Relaxed structures from a DFT study of Nb on Ga's site in Ga7AlAs8 (F-43m)

They can include metastable forms and reference structures, such as a clean host or a free molecule. Learned potentials proposed many of the starting structures, and made any amorphous part.

A periodic cell (Al4As32Ga27Nb, charge +2), relaxed in r2SCAN with forces of up to 0.12 eV/Å left:
64
Lattice="0 11.3396 0 -11.3396 0 0 0 0 11.3396" pbc="T T T"
Ga -8.476 2.864 0.041
Al -0.01 5.667 0.005
Ga -2.869 8.47 0.014
Al -5.672 11.33 0.005
Nb -0.067 11.272 0.062
As -7.069 1.421 1.414
As -1.446 1.504 1.443
As -9.919 4.271 1.415
As -4.258 4.264 1.424
As -7.076 7.083 1.424
As -1.418 7.085 1.413
As -9.836 9.894 1.443
As -4.255 9.922 1.412
Ga -5.669 2.849 2.836
Ga -8.49 5.67 2.836
Ga -2.839 5.682 2.838
Ga -5.657 8.501 2.837
Ga -8.453 0.059 2.883
Ga -11.281 2.886 2.883
Ga -0.018 8.471 2.863
Ga -2.869 11.322 2.862
As -1.417 9.923 4.249
As -9.927 1.413 4.275
As -4.262 1.429 4.26
As -7.085 4.254 4.252
As -1.425 4.262 4.254
As -9.91 7.077 4.259
As -4.261 7.079 4.256
As -7.078 9.914 4.254
Ga -5.676 0 5.672
Ga -8.498 2.842 5.664
Ga -2.839 2.85 5.666
Al -5.674 5.665 5.67
Ga 0.001 5.664 5.673
Ga -8.491 8.5 5.666
Ga -2.84 8.5 5.652
Al -0.01 11.33 5.667
As -7.097 1.427 7.092
As -1.42 1.419 7.065
As -9.913 4.242 7.093
As -4.257 4.254 7.082
As -7.086 7.083 7.082
As -1.428 7.081 7.071
As -9.921 9.92 7.065
As -4.259 9.912 7.072
Ga -2.889 0.056 8.448
Ga -11.284 8.45 8.448
Ga -5.668 2.841 8.494
Ga -0.047 2.863 8.471
Ga -8.498 5.672 8.495
Ga -2.84 5.67 8.487
Ga -5.67 8.5 8.487
Ga -8.476 11.292 8.47
As -1.449 9.891 9.831
As -4.279 1.413 9.923
As -7.096 4.243 9.908
As -1.42 4.27 9.916
As -9.928 7.061 9.923
As -4.265 7.075 9.907
As -7.07 9.92 9.916
As -9.976 1.363 9.972
Ga -2.889 2.886 11.28
Ga -5.677 5.664 11.337
Ga -8.454 8.451 11.28

A periodic cell (Al4As32Ga27Nb, atomic moments summing to 1.4 μB), relaxed in r2SCAN with forces of up to 0.14 eV/Å left:
64
Lattice="0 11.3396 0 -11.3396 0 0 0 0 11.3396" pbc="T T T"
Al -0.005 5.661 0
Ga -2.862 8.479 0.001
Al -5.678 11.335 0
Nb -0.026 11.314 0.021
As -7.082 1.422 1.415
As -9.918 4.257 1.415
As -4.261 4.264 1.417
As -7.076 7.078 1.417
As -1.418 7.08 1.414
As -4.26 9.922 1.415
As -1.474 1.478 1.47
As -9.862 9.865 1.47
Ga -5.67 2.838 2.831
Ga -8.502 5.67 2.832
Ga -2.838 5.677 2.834
Ga -5.663 8.502 2.834
Ga -8.484 0.011 2.855
Ga -11.329 2.856 2.855
Ga -0.003 8.479 2.857
Ga -2.861 11.337 2.857
As -7.086 4.253 4.248
As -9.927 1.413 4.262
As -4.266 1.421 4.262
As -1.421 4.264 4.257
As -9.919 7.074 4.261
As -4.262 7.078 4.257
As -7.076 9.919 4.257
As -1.419 9.921 4.254
Ga -5.673 0 5.669
Ga -8.503 2.837 5.663
Ga -2.835 2.837 5.666
Al -5.676 5.664 5.672
Ga 0.001 5.666 5.669
Ga -8.503 8.505 5.666
Ga -2.839 8.501 5.659
Al -0.006 11.334 5.673
As -7.079 1.423 7.076
As -1.419 1.422 7.079
As -9.917 4.26 7.076
As -4.253 4.253 7.081
As -7.087 7.088 7.082
As -1.422 7.077 7.072
As -9.918 9.921 7.079
As -4.262 9.918 7.072
Ga -8.487 0.002 8.483
Ga -2.859 0.01 8.479
Ga -5.667 2.837 8.499
Ga 0.001 2.853 8.483
Ga -8.503 5.673 8.499
Ga -2.837 5.669 8.498
Ga -11.33 8.481 8.479
Ga -5.67 8.504 8.498
As -4.266 1.412 9.922
As -9.888 1.452 9.885
As -7.08 4.26 9.913
As -1.42 4.257 9.913
As -9.928 7.074 9.922
As -4.266 7.074 9.916
As -7.083 9.92 9.913
As -1.475 9.864 9.858
Ga -8.487 2.853 11.336
Ga -2.859 2.856 11.324
Ga -5.673 5.666 11.335
Ga -8.484 8.481 11.324

A periodic cell (Al4As32Ga27Nb, charge -2), relaxed in r2SCAN with forces of up to 0.21 eV/Å left:
64
Lattice="0 11.3396 0 -11.3396 0 0 0 0 11.3396" pbc="T T T"
Ga -2.848 2.815 0.022
Ga -5.661 5.677 -0.001
Al -0.008 5.654 0.005
Ga -8.521 8.491 0.023
Al -5.686 11.331 0.005
As -7.092 1.414 1.421
As -1.424 1.403 1.415
As -9.928 4.246 1.423
As -4.261 4.266 1.408
As -7.073 7.076 1.408
As -1.42 7.077 1.417
As -9.931 9.917 1.417
As -4.267 9.918 1.418
Ga -2.842 0.01 2.835
Ga -5.671 2.831 2.823
Ga -0.032 2.812 2.844
Ga -8.509 5.667 2.824
Ga -2.838 5.671 2.836
Ga -11.329 8.5 2.835
Ga -5.67 8.499 2.837
Ga -8.522 11.311 2.844
As -7.09 4.249 4.245
As -9.93 1.407 4.266
As -4.256 1.426 4.253
As -1.412 4.265 4.26
As -9.915 7.084 4.252
As -4.262 7.076 4.259
As -7.074 9.928 4.261
As -1.423 9.918 4.259
Ga -8.512 2.827 5.659
Ga -2.829 2.832 5.669
Al -5.68 5.66 5.674
Ga -0.003 5.679 5.657
Ga -8.51 8.512 5.67
Ga -2.84 8.499 5.665
Ga -5.66 11.337 5.658
Al -0.008 11.33 5.68
As -7.067 1.421 7.063
As -1.424 1.414 7.088
As -9.918 4.274 7.062
As -4.252 4.25 7.085
As -7.09 7.089 7.085
As -1.413 7.075 7.069
As -9.927 9.914 7.09
As -4.263 9.928 7.07
Ga -8.485 0.007 8.479
Ga -5.665 2.828 8.509
Ga -11.332 2.858 8.478
Ga -8.513 5.677 8.51
Ga -2.83 5.667 8.504
Ga -5.672 8.511 8.504
Ga -0.033 8.492 8.521
Ga -2.847 11.312 8.519
As -4.271 1.407 9.927
As -9.86 1.481 9.854
As -1.425 4.247 9.921
As -7.068 4.272 9.916
As -9.933 7.071 9.928
As -4.257 7.083 9.911
As -7.092 9.915 9.92
As -1.424 9.919 9.932
Nb -11.313 0.026 11.309
Ga -8.486 2.855 11.331
Ga -2.842 8.501 11.326

A periodic cell (Al4As32Ga27Nb, charge -1, atomic moments summing to 2 μB), relaxed in r2SCAN with forces of up to 0.11 eV/Å left:
64
Lattice="0 11.3396 0 -11.3396 0 0 0 0 11.3396" pbc="T T T"
Ga -2.848 2.833 0.01
Al -0.012 5.661 0.006
Ga -8.507 8.492 0.01
Al -5.679 11.328 0.006
As -7.092 1.414 1.418
As -1.454 1.417 1.45
As -9.926 4.247 1.418
As -4.265 4.261 1.419
As -7.079 7.075 1.419
As -1.422 7.088 1.419
As -9.923 9.886 1.45
As -4.252 9.918 1.419
Ga -5.677 2.83 2.837
Ga -0.015 2.833 2.844
Ga -8.51 5.663 2.837
Ga -2.838 5.672 2.834
Ga -5.668 8.502 2.834
Ga -8.507 11.326 2.844
Ga -2.857 0.005 2.853
Ga -11.334 8.482 2.853
As -1.423 9.916 4.247
As -9.933 1.407 4.26
As -4.271 1.425 4.267
As -7.092 4.248 4.252
As -1.423 4.262 4.261
As -9.915 7.069 4.267
As -4.262 7.078 4.258
As -7.078 9.917 4.26
Ga -5.67 0.003 5.666
Ga -8.511 2.829 5.664
Ga -2.841 2.831 5.673
Ga -11.337 5.67 5.666
Al -5.679 5.661 5.673
Ga -8.509 8.499 5.673
Ga -2.838 8.502 5.665
Al -0.012 11.328 5.673
As -7.069 1.425 7.066
As -1.423 1.414 7.088
As -4.256 4.25 7.086
As -9.914 4.271 7.066
As -7.09 7.084 7.087
As -1.422 7.074 7.075
As -9.926 9.917 7.088
As -4.266 9.918 7.075
Ga -8.473 0.002 8.465
Ga -5.667 2.83 8.507
Ga -11.338 2.867 8.465
Ga -8.51 5.673 8.507
Ga -2.84 5.662 8.505
Ga -5.678 8.499 8.505
Ga -0.015 8.492 8.503
Ga -2.848 11.325 8.503
As -9.801 1.539 9.797
As -4.264 1.407 9.929
As -1.421 4.245 9.92
As -7.07 4.269 9.912
As -9.933 7.076 9.929
As -4.271 7.069 9.91
As -7.095 9.919 9.919
As -1.456 9.884 9.919
Nb -11.277 0.063 11.271
Ga -8.472 2.868 11.336
Ga -5.67 5.67 11.333
Ga -2.858 8.482 11.332

A periodic cell (Al4As32Ga27Nb, charge +1, atomic moments summing to 0.7 μB), relaxed in r2SCAN with forces of up to 0.17 eV/Å left:
64
Lattice="0 11.3396 0 -11.3396 0 0 0 0 11.3396" pbc="T T T"
Ga -8.486 2.85 0.01
Ga -2.866 8.472 0.001
Al -5.672 11.331 0
Nb -0.044 11.291 0.036
As -7.068 1.426 1.409
As -1.443 1.51 1.448
As -9.914 4.269 1.405
As -4.252 4.266 1.415
As -7.082 7.082 1.411
As -1.42 7.083 1.412
As -4.253 9.92 1.411
As -9.878 9.857 1.469
Ga -8.472 0.036 2.848
Ga -5.662 2.845 2.829
Ga -8.496 5.67 2.832
Ga -2.835 5.68 2.837
Ga -5.668 8.505 2.83
Ga -2.855 11.335 2.846
Ga -11.297 2.881 2.862
Ga -0.015 8.458 2.874
As -7.081 4.254 4.244
As -4.262 7.085 4.247
As -7.085 9.922 4.25
As -1.42 9.923 4.246
As -9.921 1.414 4.257
As -4.257 1.425 4.256
As -1.417 4.265 4.255
As -9.914 7.064 4.266
Ga -5.675 0.004 5.669
Ga -8.499 2.842 5.657
Ga -2.835 2.847 5.663
Ga -11.338 5.661 5.671
Al -5.673 5.669 5.663
Ga -8.5 8.502 5.662
Ga -2.835 8.497 5.65
Al -0.005 11.334 5.66
As -7.091 1.43 7.086
As -1.415 1.422 7.062
As -9.91 4.257 7.075
As -4.257 4.255 7.076
As -7.083 7.088 7.076
As -1.42 7.077 7.066
As -9.916 9.929 7.067
As -4.252 9.916 7.066
Ga -2.864 0.037 8.458
Ga -5.661 2.836 8.497
Ga -0.024 2.87 8.461
Ga -8.499 5.675 8.49
Ga -2.838 5.669 8.484
Ga -11.301 8.466 8.451
Ga -5.666 8.504 8.486
Ga -8.489 11.326 8.482
As -1.453 9.868 9.833
As -9.957 1.438 9.905
As -4.265 1.407 9.921
As -7.092 4.246 9.903
As -1.416 4.272 9.906
As -9.923 7.073 9.918
As -4.265 7.071 9.905
As -7.071 9.925 9.903
Ga -2.867 2.876 11.289
Ga -5.678 5.661 11.329
Al -0.006 5.67 11.337
Ga -8.47 8.479 11.293

A periodic cell (Al4As32Ga27Nb, charge +2), relaxed in r2SCAN with forces of up to 0.13 eV/Å left:
64
Lattice="0 11.3396 0 -11.3396 0 0 0 0 11.3396" pbc="T T T"
As -1.443 1.39 1.33
As -7.064 1.42 1.408
As -4.264 4.257 1.412
As -7.09 7.086 1.401
As -1.412 7.108 1.409
As -9.915 9.905 1.413
As -4.259 9.915 1.401
As -9.963 4.207 1.461
Ga -5.665 2.837 2.831
Ga -2.882 5.733 2.779
Ga -5.666 8.501 2.834
Ga -0.002 8.511 2.833
Ga -8.446 11.293 2.778
Ga -2.866 11.306 2.85
Nb -0.057 2.772 2.893
Ga -8.468 5.71 2.874
As -4.256 1.422 4.246
As -7.065 4.261 4.247
As -1.41 9.924 4.247
As -9.842 1.385 4.283
As -1.44 4.337 4.275
As -9.918 7.11 4.25
As -4.258 7.096 4.264
As -7.073 9.917 4.259
Ga -2.865 2.818 5.699
Ga -8.446 2.891 5.714
Ga -11.282 5.726 5.718
Al -5.669 5.683 5.677
Ga -8.489 8.509 5.677
Ga -2.834 8.517 5.665
Ga -5.658 11.338 5.67
Al -0.013 11.306 5.702
As -7.074 1.409 7.09
As -1.41 1.422 7.084
As -9.916 4.256 7.102
As -4.258 4.267 7.091
As -7.082 7.092 7.09
As -1.423 7.101 7.089
As -9.91 9.91 7.097
As -4.25 9.923 7.085
Ga -2.833 0.003 8.491
Ga -5.666 2.835 8.506
Ga -0.002 2.835 8.497
Ga -8.498 5.688 8.506
Ga -2.836 5.683 8.499
Ga -11.332 8.498 8.511
Ga -5.666 8.509 8.499
Ga -8.49 11.331 8.498
As -9.918 1.417 9.898
As -4.258 1.404 9.91
As -7.089 4.267 9.922
As -1.413 4.258 9.9
As -9.922 7.071 9.937
As -4.253 7.091 9.916
As -7.083 9.919 9.916
As -1.424 9.918 9.908
Ga -8.466 2.792 11.297
Ga -2.883 2.888 11.275
Ga -5.667 5.68 11.329
Al -0.038 5.682 11.325
Ga -8.499 8.502 11.319
Ga -2.836 8.508 11.325
Ga -11.283 11.289 11.283
Al -5.669 11.331 11.325

A periodic cell (Al4As32Ga27Nb, atomic moments summing to 1.4 μB), relaxed in r2SCAN with forces of up to 0.15 eV/Å left:
64
Lattice="0 11.3396 0 -11.3396 0 0 0 0 11.3396" pbc="T T T"
As -7.078 1.419 1.409
As -1.469 1.367 1.354
As -9.88 4.295 1.372
As -4.252 4.259 1.41
As -7.075 7.099 1.407
As -1.414 7.093 1.409
As -9.915 9.919 1.411
As -4.263 9.915 1.408
Ga -5.668 2.841 2.829
Ga -8.482 5.692 2.828
Ga -2.854 5.699 2.827
Ga -11.336 8.506 2.83
Ga -5.664 8.504 2.831
Ga -8.477 11.322 2.825
Ga -2.857 11.317 2.83
Nb -0.006 2.809 2.855
As -4.256 1.418 4.248
As -7.08 4.26 4.248
As -1.413 9.923 4.249
As -9.861 1.351 4.318
As -1.466 4.31 4.299
As -9.915 7.094 4.25
As -4.265 7.096 4.259
As -7.071 9.914 4.252
Ga -5.663 0.001 5.668
Ga -8.478 2.844 5.687
Ga -2.857 2.837 5.689
Ga -11.332 5.695 5.687
Al -5.672 5.669 5.671
Ga -8.499 8.508 5.668
Ga -2.832 8.51 5.662
Al -11.338 11.306 5.701
As -7.072 1.416 7.094
As -1.413 1.419 7.084
As -9.916 4.258 7.088
As -4.261 4.26 7.093
As -7.082 7.091 7.082
As -1.418 7.101 7.094
As -9.913 9.908 7.101
As -4.248 9.922 7.083
Ga -8.499 0 8.502
Ga -2.833 0.006 8.496
Ga -11.336 2.838 8.501
Ga -5.663 2.837 8.503
Ga -8.499 5.679 8.501
Ga -2.832 5.673 8.501
Ga -11.333 8.502 8.507
Ga -5.667 8.507 8.5
As -9.916 1.418 9.915
As -4.265 1.409 9.912
As -7.074 4.26 9.908
As -1.413 4.26 9.914
As -9.92 7.09 9.915
As -4.249 7.091 9.919
As -7.083 9.923 9.917
As -1.42 9.915 9.905
Ga -8.481 2.839 11.316
Ga -2.855 2.842 11.307
Al -11.337 5.685 11.323
Ga -5.667 5.675 11.332
Ga -8.5 8.505 11.328
Ga -2.832 8.509 11.336
Ga -11.332 11.319 11.313
Al -5.672 11.337 11.337

A periodic cell (Al4As32Ga27Nb, charge -2), relaxed in r2SCAN with forces of up to 0.22 eV/Å left:
64
Lattice="0 11.3396 0 -11.3396 0 0 0 0 11.3396" pbc="T T T"
Ga -2.848 2.815 0.006
Ga -5.679 5.668 0.002
Ga -8.517 8.514 -0.001
Ga -0.062 11.336 0.035
As -9.853 4.343 1.325
As -7.092 1.415 1.406
As -4.265 4.261 1.409
As -7.074 7.115 1.41
As -1.426 7.086 1.408
As -9.926 9.926 1.418
As -4.271 9.918 1.386
As -1.434 1.443 1.452
Ga -2.872 0.008 2.803
Ga -5.684 2.841 2.829
Nb -11.29 2.872 2.797
Ga -8.495 5.703 2.828
Ga -5.661 8.515 2.831
Ga -0.003 8.503 2.831
Ga -2.848 5.664 2.854
Ga -8.506 11.33 2.857
As -1.433 4.218 4.227
As -4.267 7.103 4.249
As -7.08 9.906 4.246
As -1.432 9.934 4.235
As -9.912 1.411 4.259
As -4.283 1.417 4.253
As -7.092 4.264 4.255
As -9.946 7.077 4.259
Al -0.015 0.012 5.657
Ga -8.506 2.813 5.68
Ga -2.873 2.867 5.661
Ga -0.061 5.636 5.672
Al -5.681 5.679 5.662
Ga -8.532 8.503 5.658
Ga -2.833 8.514 5.662
Ga -5.687 11.337 5.673
As -7.081 1.423 7.105
As -1.433 1.434 7.075
As -9.925 4.253 7.083
As -4.271 4.284 7.091
As -7.099 7.095 7.079
As -1.416 7.111 7.09
As -9.934 9.941 7.068
As -4.254 9.928 7.082
Ga -8.532 0.01 8.508
Ga -2.833 0.007 8.495
Ga -5.661 2.838 8.494
Ga -0.004 2.839 8.505
Ga -8.517 5.67 8.495
Ga -2.837 5.679 8.502
Ga -5.677 8.51 8.498
Ga -0.009 8.525 8.484
As -9.947 1.41 9.932
As -4.267 1.42 9.906
As -7.073 4.26 9.895
As -1.426 4.262 9.924
As -9.931 7.116 9.893
As -4.261 7.09 9.919
As -7.099 9.93 9.915
As -1.416 9.92 9.898
Al -5.682 0.008 11.33
Ga -8.495 2.84 11.306
Al -11.335 5.702 11.308
Ga -2.836 8.508 11.33

A periodic cell (Al4As32Ga27Nb, charge -2, atomic moments summing to 1.3 μB), relaxed in r2SCAN with forces of up to 0.14 eV/Å left:
64
Lattice="0 11.3396 0 -11.3396 0 0 0 0 11.3396" pbc="T T T"
Ga -2.838 2.813 0.007
Ga -5.675 5.666 0.003
Ga -8.509 8.496 0.001
Ga -2.841 8.493 0.003
Al -5.68 11.325 0.008
Ga -0.04 11.334 0.029
As -9.732 4.438 1.227
As -7.086 1.411 1.416
As -4.252 4.257 1.411
As -7.055 7.117 1.411
As -1.415 7.082 1.418
As -9.912 9.923 1.416
As -4.256 9.911 1.401
As -1.432 1.423 1.461
Nb -11.184 2.959 2.707
Ga -5.668 2.833 2.835
Ga -8.463 5.719 2.849
Ga -11.336 8.504 2.837
Ga -5.655 8.51 2.832
Ga -2.855 11.329 2.826
Ga -2.838 5.661 2.855
Ga -8.506 11.332 2.861
As -1.431 4.206 4.244
As -9.947 1.38 4.289
As -4.255 1.412 4.257
As -7.088 4.252 4.256
As -9.931 7.079 4.262
As -4.268 7.085 4.261
As -7.075 9.906 4.253
As -1.424 9.921 4.252
Ga -8.506 2.808 5.676
Ga -2.855 2.843 5.679
Ga -0.039 5.638 5.674
Al -5.68 5.659 5.681
Ga -8.52 8.496 5.675
Ga -2.839 8.496 5.67
Ga -5.678 11.333 5.675
Al -0.014 11.321 5.685
As -7.075 1.415 7.101
As -1.424 1.415 7.085
As -9.912 4.253 7.086
As -4.258 4.267 7.097
As -7.09 7.085 7.085
As -1.419 7.096 7.093
As -9.923 9.92 7.088
As -4.25 9.921 7.086
Ga -11.337 2.831 8.503
Ga -5.655 2.836 8.497
Ga -8.509 5.668 8.512
Ga -2.84 5.665 8.514
Ga -11.338 8.511 8.496
Ga -5.675 8.504 8.504
Ga -8.519 11.332 8.511
Ga -2.84 11.338 8.511
As -9.932 1.406 9.928
As -4.268 1.407 9.923
As -7.055 4.258 9.892
As -1.415 4.251 9.926
As -9.928 7.11 9.899
As -4.253 7.088 9.919
As -7.091 9.922 9.922
As -1.42 9.915 9.912
Ga -8.463 2.816 11.286
Al -0.005 5.705 11.303

A periodic cell (Al4As32Ga27Nb, charge -4), relaxed in r2SCAN with forces of up to 0.22 eV/Å left:
64
Lattice="0 11.3396 0 -11.3396 0 0 0 0 11.3396" pbc="T T T"
Ga -5.683 5.659 0.01
Ga -8.519 8.488 0.006
Ga -2.831 8.492 0.002
Ga -0.068 0.002 0.052
Ga -2.833 2.764 0.053
As -9.659 4.502 1.166
As -7.081 1.387 1.43
As -4.25 4.262 1.407
As -7.044 7.132 1.428
As -1.432 7.073 1.427
As -9.913 9.92 1.406
As -4.234 9.94 1.377
As -1.332 1.5 1.517
Nb -11.109 3.044 2.621
Ga -2.81 0.028 2.787
Ga -5.665 2.839 2.829
Ga -11.335 8.502 2.829
Ga -5.633 8.545 2.835
Ga -8.568 0.008 2.9
Ga -2.832 5.615 2.904
Ga -8.451 5.714 2.886
As -4.24 1.421 4.246
As -10.052 1.464 4.204
As -1.33 4.151 4.168
As -4.265 7.106 4.246
As -7.066 9.925 4.236
As -7.08 4.238 4.28
As -9.933 7.085 4.274
As -1.417 9.929 4.25
Ga -2.811 2.88 5.638
Al -11.329 0.006 5.661
Ga -5.67 0.004 5.664
Ga -8.566 2.768 5.658
Ga -0.067 5.618 5.666
Al -5.675 5.672 5.669
Ga -8.503 8.502 5.663
Ga -2.84 8.5 5.669
As -7.066 1.432 7.084
As -1.418 1.418 7.077
As -9.912 4.262 7.087
As -4.235 4.29 7.067
As -7.089 7.081 7.089
As -1.407 7.11 7.092
As -9.901 9.941 7.066
As -4.249 9.929 7.079
Ga -8.504 0.004 8.507
Ga -2.84 -0.001 8.507
Ga -11.335 2.838 8.505
Ga -5.633 2.834 8.462
Ga -8.52 5.662 8.52
Ga -2.831 5.665 8.515
Ga -5.667 8.506 8.502
Ga 0 8.534 8.473
As -9.934 1.393 9.924
As -4.266 1.421 9.901
As -7.045 4.241 9.877
As -1.432 4.24 9.934
As -9.948 7.115 9.892
As -4.254 7.083 9.925
As -7.089 9.918 9.926
As -1.407 9.916 9.898
Ga -8.453 2.783 11.294
Al -0.034 5.694 11.313
Al -5.675 11.338 11.335

A periodic cell (Al4As32Ga27Nb, charge -3, atomic moments summing to 0.8 μB), relaxed in r2SCAN with forces of up to 0.18 eV/Å left:
64
Lattice="0 11.3396 0 -11.3396 0 0 0 0 11.3396" pbc="T T T"
Ga -0.041 0.005 0.014
Ga -2.851 2.782 0.034
Ga -5.691 5.67 0.003
Ga -8.531 8.498 0.005
Ga -2.85 8.498 0.008
Al -5.7 11.335 0.005
As -9.709 4.49 1.189
As -7.097 1.399 1.434
As -4.27 4.266 1.407
As -7.066 7.127 1.419
As -1.443 7.077 1.424
As -9.933 9.935 1.406
As -4.267 9.929 1.389
As -1.384 1.435 1.473
Nb -11.188 3.035 2.635
Ga -2.843 0.003 2.806
Ga -5.676 2.84 2.835
Ga -5.662 8.528 2.832
Ga -0.01 8.507 2.825
Ga -8.57 0.017 2.899
Ga -2.852 5.638 2.89
Ga -8.462 5.71 2.872
As -4.247 1.426 4.248
As -10.057 1.458 4.217
As -1.381 4.203 4.239
As -7.075 9.93 4.242
As -7.098 4.24 4.275
As -9.933 7.098 4.257
As -4.291 7.095 4.253
As -1.433 9.923 4.251
Ga -5.675 0.007 5.666
Al -0.022 0.011 5.663
Ga -8.568 2.773 5.66
Ga -2.844 2.872 5.669
Al -5.7 5.667 5.678
Ga -0.038 5.662 5.671
Ga -8.514 8.514 5.667
Ga -2.857 8.498 5.666
As -7.074 1.43 7.087
As -1.436 1.423 7.088
As -9.932 4.267 7.08
As -4.268 4.285 7.086
As -7.107 7.09 7.09
As -1.429 7.108 7.09
As -9.924 9.95 7.063
As -4.264 9.931 7.082
Ga -8.516 0.006 8.502
Ga -2.857 0.007 8.514
Ga -5.663 2.842 8.486
Ga -0.012 2.848 8.504
Ga -8.531 5.667 8.516
Ga -2.849 5.665 8.516
Ga -5.681 8.509 8.503
Ga -0.005 8.537 8.477
As -9.934 1.418 9.917
As -4.291 1.42 9.917
As -1.442 4.249 9.936
As -7.07 4.254 9.89
As -9.952 7.123 9.89
As -4.263 7.092 9.921
As -7.106 9.922 9.922
As -1.429 9.925 9.906
Ga -8.468 2.803 11.311
Al -0.034 5.712 11.301

A periodic cell (Al4As32Ga27Nb, charge -1, atomic moments summing to 1.9 μB), relaxed in r2SCAN with forces of up to 0.12 eV/Å left:
64
Lattice="0 11.3396 0 -11.3396 0 0 0 0 11.3396" pbc="T T T"
Ga -5.668 5.668 0.001
Ga -2.837 8.501 0.002
Al -5.678 11.329 0.006
As -9.795 4.385 1.282
As -7.087 1.416 1.413
As -1.442 1.391 1.417
As -4.246 4.253 1.413
As -7.065 7.11 1.407
As -1.417 7.084 1.416
As -9.919 9.924 1.414
As -4.263 9.908 1.407
Ga -5.667 2.836 2.832
Nb -11.247 2.894 2.775
Ga -8.465 5.705 2.829
Ga -5.66 8.506 2.832
Ga 0.001 8.506 2.833
Ga -8.5 11.334 2.85
Ga -2.85 11.324 2.822
Ga -2.841 5.675 2.852
As -9.923 1.356 4.312
As -4.249 1.416 4.252
As -7.087 4.253 4.253
As -1.442 4.251 4.277
As -9.919 7.084 4.252
As -4.269 7.09 4.261
As -7.074 9.912 4.252
As -1.421 9.923 4.251
Ga -5.668 0.002 5.666
Ga -8.5 2.818 5.674
Ga -2.851 2.846 5.683
Al -5.678 5.662 5.678
Ga -0.014 5.672 5.676
Ga -8.506 8.503 5.67
Ga -2.836 8.503 5.664
Al -0.01 11.312 5.696
As -7.074 1.416 7.096
As -1.421 1.417 7.085
As -9.918 4.254 7.085
As -4.264 4.261 7.099
As -7.088 7.086 7.087
As -1.42 7.098 7.094
As -9.919 9.909 7.096
As -4.25 9.924 7.085
Ga -2.836 0.004 8.505
Ga -5.66 2.837 8.5
Ga 0.001 2.834 8.502
Ga -8.51 5.674 8.505
Ga -2.837 5.667 8.506
Ga -11.334 8.508 8.5
Ga -5.67 8.506 8.501
Ga -8.507 11.336 8.503
As -9.918 1.416 9.924
As -4.27 1.406 9.918
As -7.063 4.262 9.896
As -1.418 4.253 9.922
As -9.928 7.101 9.906
As -4.254 7.086 9.921
As -7.088 9.921 9.921
As -1.42 9.913 9.91
Ga -8.464 2.841 11.3
Ga -2.841 2.815 11.332
Al -0.002 5.697 11.309
Ga -8.51 8.502 11.334
Ga -0.015 11.333 11.335

A periodic cell (Al4As32Ga27Nb, charge +1, atomic moments summing to 0.7 μB), relaxed in r2SCAN with forces of up to 0.12 eV/Å left:
64
Lattice="0 11.3396 0 -11.3396 0 0 0 0 11.3396" pbc="T T T"
As -7.062 1.424 1.398
As -1.478 1.367 1.362
As -9.901 4.244 1.43
As -4.25 4.259 1.408
As -7.085 7.09 1.405
As -1.412 7.099 1.407
As -9.914 9.917 1.416
As -4.273 9.904 1.404
Ga -5.661 2.841 2.828
Ga -8.478 5.698 2.849
Ga -2.863 5.718 2.809
Ga -5.673 8.496 2.832
Ga -0.002 8.51 2.83
Ga -8.444 11.311 2.794
Ga -2.879 11.298 2.839
Nb -0.037 2.787 2.875
As -4.259 1.418 4.25
As -7.062 4.269 4.245
As -9.917 7.104 4.248
As -1.415 9.925 4.247
As -9.823 1.384 4.28
As -1.472 4.31 4.293
As -4.265 7.098 4.261
As -7.071 9.915 4.255
Ga -2.875 2.83 5.704
Ga -8.446 2.873 5.695
Ga -11.299 5.702 5.692
Al -5.67 5.682 5.68
Ga -8.496 8.51 5.672
Ga -2.832 8.511 5.664
Ga -5.66 11.337 5.67
Al -0.007 11.324 5.684
As -7.073 1.412 7.091
As -1.415 1.423 7.082
As -9.914 4.252 7.09
As -4.269 4.264 7.102
As -7.086 7.095 7.09
As -1.416 7.094 7.085
As -9.915 9.918 7.089
As -4.244 9.924 7.085
Ga -2.832 0.005 8.498
Ga -5.674 2.837 8.509
Ga -0.002 2.837 8.498
Ga -8.501 5.68 8.504
Ga -2.832 5.677 8.498
Ga -11.332 8.501 8.507
Ga -5.664 8.509 8.499
Ga -8.498 11.337 8.497
As -9.916 1.421 9.905
As -4.266 1.408 9.909
As -7.084 4.265 9.919
As -1.413 4.259 9.908
As -9.921 7.077 9.931
As -4.248 7.09 9.917
As -7.087 9.919 9.912
As -1.417 9.922 9.914
Ga -8.48 2.822 11.311
Ga -2.864 2.857 11.289
Ga -5.665 5.678 11.332
Al -0.016 5.674 11.332
Ga -8.5 8.504 11.327
Ga -2.833 8.508 11.331
Ga -11.3 11.315 11.306
Al -5.671 11.327 11.326
